compound  symmetry  theory  compound formation energy per thallium atom in the random phase approximation [eV]
AuCu3-type YTl3  Pm-3m  derived from the RPA on formation and cohesion (on PBEsol's orbitals)  -0.39